{"formula": "F6 Pb1 Pt1", "sg": "R3̄, #148", "xc": "DFT-r2SCAN", "electron effective mass m* [m0]": 1.21}